[DFT (PBE)] ZrTaNb4N6 [P3m1]: atomic volume = 11 Å3/atom
[DFT (PBEsol)] nickel chloride, 2D slab, +1.2% in-plane biaxial strain: magnetic moment per atom = 0.7 μB/atom